First-principles data

Formula, Space group, Case, Method, Remark, Result, expt.
(110) chalcopyrite SnZnSb2 surface, -, thickness t = 6.6 Å, DFT (PBE), doubtful: it includes the strain energy of another functional's geometry, surface energy per unit area 0.44 J m-2, -
(11-20) B4 MgO surface, -, thickness t = 5.0 Å, HSE06@PBE, -, valence band maximum below the vacuum level 6.72 eV, MgO (Fm-3m): ionisation energy = 6.7 eV (MIES)
(10-10) wurtzite Si0.5Ge0.5 surface, -, H-terminated 10.2 Å slab, r2SCAN meta-GGA, -, nucleus-to-nucleus film thickness excluding hydrogen atoms 7.816 Å; minimum interatomic distance excluding H atoms 2.386 Å, -
PtPI, P3m1, "atomically thin sheet, 4 layers thick", PBE+D3(BJ), -, mean NN distance 2.549 Å; thickness between the outermost atoms 18.94 Å; mean layer spacing 5.312 Å, -
lithium barium tantalum oxide (Li2BaTa2O7), I4/mmm, "neutral lithium monovacancy (VLi), 24-site supercell", PBE0, -, calculated energy gap between occupied and unoccupied states 0.000 eV, -
(10-10) hexagonal InN surface, -, thickness t = 12.2 Å, PET-MAD-S 1.6 (machine-learned potential), -, surface energy per unit area 1.42 J m-2, -
(110) TlCsClI surface, P4mm, thickness t = 10.2 Å, DFT (PBEsol), -, surface energy per unit area 0.09 J m-2, -
hafnium zirconium titanium oxide (HfZrTi2O8), Pm, -, DFT (PBE), -, volume per atom 11.1 Å^3/atom, -
rock-salt ZrN, Fm-3m, -, DFT (PBEsol), -, lattice parameter along the a axis 4.552 Å, "a = 4.585 Å (fcc metal lattice, 298 K)"
(11-20) ordered Ga0.5Al0.5Sb surface, R3m, thickness t = 6.6 Å, DFT-LDA, -, vacuum work function 4.93 eV, -
Cd2SO, P-4m2, -, DFT (PBEsol), -, crystallographic density D_x 5.696 g/cm³; mean NN distance 2.289 Å; average distance from O to its 4 nearest neighbors 2.223 Å; average distance from S to its 4 nearest neighbors 2.487 Å, -
α-SnO, P4/nmm, "neutral O vacancy, 32-atom cell", vdW-DF-C09, -, D(E) averaged from about 0.4 eV below to about 0.4 eV above E_F 0.057 states/eV per atom, -
In3Ga3Se4Te2, Cm, "sheet, 2 layers", PET-MAD-S 1.6+D3(BJ) (machine-learned potential), -, cleavage energy 0.29 J m-2, -
SnGeSb4Te8, C2/m, -, rev-vdW-DF2, -, formation energy per atom -0.15 eV/atom, -
KBi2 intermetallic, I4_1/amd, "(001) biaxial strain, ε_∥ = +3.6%", DFT (PBEsol), doubtful, D(E) averaged from about 0.4 eV below to about 0.4 eV above E_F 0.516 states/eV per atom, -
hafnium platinum sulfide (HfPt2S6), P-31m, -, DFT (PBEsol), -, m_e* 1.01 mₑ, -